Simulation summary

DFT-r2SCAN run on triclinic RbZn2(HPO4)(PO4) (P-1) finished: ΔH_f = -2.14 eV per atom
r2SCAN+rVV10 run on Ge0.95Cd0.05Se (Pnma), random alloy finished: ΔH_f = -0.22 eV per atom
r2SCAN+rVV10 run on tetragonal BaScPt (P4/nmm) finished: ΔH_f = -0.81 eV per atom
r2SCAN+U run on Ni0.25Co0.75TiO3 (R-3), disordered solid solution finished: ΔH_f = -2.50 eV per atom
r2SCAN+U run on orthorhombic NiTi2O5 (Cmcm) finished: ΔH_f = -2.75 eV per atom
DFT-r2SCAN run on orthorhombic AgAsS (Pnma) finished: ΔH_f = -0.12 eV per atom
r2SCAN+U run on Ni2.167Zn0.833V2O8 (Cmce), disordered solid solution finished: ΔH_f = -1.95 eV per atom
r2SCAN+rVV10 run on triclinic LiZnI3 (P-1) finished: ΔH_f = -0.91 eV per atom